Task: estimate the PBEsol result for a 2D sheet of aluminum monoselenide (uniaxially strained by +1.5% along a shortest lattice vector).
Answer: conduction band minimum below the vacuum level 3.6 eV

Q: What does PBEsol give for a 2D sheet of arsenic telluride?
A: The conduction band minimum below the vacuum level is 4.1 eV.

Q: What does PBEsol+D3 give for a sheet of As4P3I3 (remark: doubtful)?
A: The conduction band minimum below the vacuum level is 5.0 eV.

Q: What does HSE06@PBE give for a sheet of BiSbSe2Te?
A: The conduction band minimum below the vacuum level is 4.5 eV.

Task: estimate the r2SCAN result for a sheet of GaTe.
Answer: conduction band minimum below the vacuum level 3.7 eV

Task: estimate the HSE06@PBE result for a 2D sheet of Sb2SSeI2 (biaxially strained in plane by +1.5%).
Answer: conduction band minimum below the vacuum level 4.2 eV

Task: estimate the HSEsol result for a 2D sheet of tin selenide (biaxially strained in plane by +2.25%).
Answer: conduction band minimum below the vacuum level 3.5 eV

Q: What does PBEsol give for a 2D sheet of PtHfSe4?
A: The conduction band minimum below the vacuum level is 4.9 eV.

Q: What does AM05 give for a 2D sheet of ordered SiAs0.5P0.5?
A: The conduction band minimum below the vacuum level is 3.7 eV.

Q: What does PBEsol give for a 2D sheet of ordered Sn0.5Si0.5S0.5Se1.5 (at the lattice parameters of SnGeSSe3) (remark: doubtful)?
A: The conduction band minimum below the vacuum level is 5.8 eV.

Q: What does LDA give for a 2D sheet of ordered Sn0.5Ge0.5Se (uniaxially strained by -1% along a shortest lattice vector) (remark: doubtful)?
A: The conduction band minimum below the vacuum level is 3.9 eV.

Task: estimate the HSE06 result for a 2D sheet of tin(II) iodide (at the lattice parameters of PbI2).
Answer: conduction band minimum below the vacuum level 3.7 eV

Task: estimate the r2SCAN result for a sheet of NbS2Br2.
Answer: conduction band minimum below the vacuum level 4.0 eV

Q: What does PBE give for a 2D sheet of ordered HfS1.5Se0.5 (uniaxial strain ε_yy = +1.5%, y in-plane and ⊥ shortest lattice vector)?
A: The conduction band minimum below the vacuum level is 5.1 eV.

Q: What does HSE06@PBE give for a 2D sheet of germanium monoxide?
A: The conduction band minimum below the vacuum level is 2.6 eV.

Q: What does PBE give for a 2D sheet of InScSe2Te (remark: doubtful)?
A: The conduction band minimum below the vacuum level is 5.4 eV.

Q: What does PBE give for a sheet of GeSb2SeTe3 (remark: doubtful)?
A: The conduction band minimum below the vacuum level is 5.2 eV.

Task: estimate the PBE result for a sheet of As2Se3 (+2.4% uniaxial strain in its plane, at right angles to a shortest lattice vector, other dimensions held).
Answer: conduction band minimum below the vacuum level 4.6 eV

Q: What does RPBE give for a 2D sheet of gallium(II) sulfide (biaxially strained in plane by +2.4%)?
A: The conduction band minimum below the vacuum level is 4.5 eV.

Task: estimate the PBEsol result for a 2D sheet of Mo3S5Se (remark: doubtful).
Answer: conduction band minimum below the vacuum level 4.0 eV

Q: What does PBEsol give for a 2D sheet of BiSbS3 (remark: doubtful)?
A: The conduction band minimum below the vacuum level is 5.4 eV.

Q: What does HSE06@PBE give for a 2D sheet of MoSeTe (uniaxial strain ε_yy = +2.4%, y in-plane and ⊥ shortest lattice vector)?
A: The conduction band minimum below the vacuum level is 3.6 eV.

Q: What does LDA give for a 2D sheet of SnZrS4?
A: The conduction band minimum below the vacuum level is 6.5 eV.

Task: estimate the PBE result for a 2D sheet of ordered Zr0.5Ti0.5SSe (uniaxially strained by +0.5% along a shortest lattice vector).
Answer: conduction band minimum below the vacuum level 5.4 eV

Task: estimate the r²SCAN+D3(BJ) result for a 2D sheet of indium monosulfide.
Answer: conduction band minimum below the vacuum level 4.3 eV

Task: estimate the PBE result for a 2D sheet of ordered WSe1.5Te0.5 (biaxially strained in plane by +1.6%) (remark: doubtful).
Answer: conduction band minimum below the vacuum level 3.6 eV

Task: estimate the rVV10 result for a 2D sheet of ordered SnS1.5Se0.5 (remark: doubtful).
Answer: conduction band minimum below the vacuum level 5.6 eV

Q: What does PBE+rVV10L give for a sheet of Ge4Te3S?
A: The conduction band minimum below the vacuum level is 3.5 eV.

Q: What does LDA give for a sheet of ZrAsBr (+2.4% uniaxial strain in its plane, at right angles to a shortest lattice vector) (remark: doubtful)?
A: The conduction band minimum below the vacuum level is 3.8 eV.

Task: estimate the PBEsol+SOC result for a 2D sheet of Sn3S2Se4 (remark: doubtful).
Answer: conduction band minimum below the vacuum level 5.1 eV

Task: estimate the optB88-vdW result for a 2D sheet of germanium selenide (remark: doubtful).
Answer: conduction band minimum below the vacuum level 3.9 eV

Task: estimate the SCAN result for a 2D sheet of Bi2SeTe2 (remark: doubtful).
Answer: conduction band minimum below the vacuum level 4.9 eV